Calculated properties

free-standing pristine monolayer 1T-PtSe2 was studied in r2SCAN+rVV10, where its in-plane lattice constant equals 3.688 Å.